First-principles data

* W(110) (clean surface), reaction Si(OH)(OtBu)3 → Si(OH)(OtBu)2* + OtBu* (Si(OH)(OtBu)3 = tris(tert-butoxy)(hydroxy)silane) at a full inhibitor layer of aniline (bound by aniline → C6H6N* + ½ H2; 2.7 per nm²), lateral cell area 1.48 nm², under 10 Pa of gas: transition-state theory on r2SCAN+rVV10 (remark: not checked against measurements; from a constrained structure, not a true saddle; with estimated vibrations) log10 of the forward rate constant from the adsorbed state (s⁻¹) at 250 °C -48.8
* a-HfO2 slab with 6.7 surface OH per nm², reaction Hf(NMe2)4 → HfC8H24N4(H)* (in which the surface's O-H bond parts, with what it took from the surface in brackets; Hf(NMe2)4 = tetrakis(dimethylamido)hafnium) at a full inhibitor layer of butyl(dimethylamino)dimethylsilane (bound by SiMe2(nBu)(NMe2) + H* → SiC6H15* + C2H7N; 2.5 per nm²), less one molecule per cell,, lateral cell area 1.19 nm², under 10 Pa of gas: transition-state theory on ωB97M-V//r2SCAN+rVV10 (remark: not checked against measurements; one patch of a glass that a learned potential made; with estimated vibrations) log10 of the forward rate constant from the adsorbed state (s⁻¹) at 250 °C 11.2
* bare TiN(100), reaction Mo(CO)6 → Mo(CO)5* + CO* at a full inhibitor layer of hexanethiol (bound by HexSH → C6H13S* + ½ H2; 5.6 per nm²), 1.78 nm² cell, gas at 10 Pa: transition-state theory on rev-vdW-DF2//r2SCAN+rVV10 (remark: not checked against measurements; from a constrained structure, not a true saddle; its electronic state is in doubt; with estimated vibrations) log10 of the forward rate constant from the adsorbed state (s⁻¹) at 250 °C -73.6
* a-SiO2 slab with 4.1 surface OH per nm², reaction O-[C4H12NSi]* + Mo(NMe2)4 → O-Mo(NMe2)3* + [C4H12NSi]NMe2 (Mo(NMe2)4 = tetrakis(dimethylamido)molybdenum) at a full inhibitor layer of bis(dimethylamino)dimethylsilane (bound by SiMe2(NMe2)2 + H* → SiC4H12N* + C2H7N; 2.1 per nm²), lateral cell area 1.45 nm², under 10 Pa of gas: transition-state theory on ωB97M-V//r2SCAN+rVV10 (remark: not checked against measurements; from a constrained structure, not a true saddle; one patch of a glass that a learned potential made; the slab has a lower form; with estimated vibrations) log10 of the forward rate constant from the adsorbed state (s⁻¹) at 250 °C -16.9
* bare Cu(111), reaction HfCl4 → HfCl3* + Cl* at a full inhibitor layer of isopropanol (bound by iPrOH → C3H7O* + ½ H2; 3.4 per nm²), 1.48 nm² cell, gas at 10 Pa: transition-state theory on rev-vdW-DF2//r2SCAN+rVV10 (remark: not checked against measurements; from a constrained structure, not a true saddle; includes a rearrangement of the surface; the inhibitors move aside, over an unknown barrier; the top may be a constrained point on the way into the layer; with estimated vibrations) log10 of the forward rate constant from the adsorbed state (s⁻¹) at 250 °C 9.3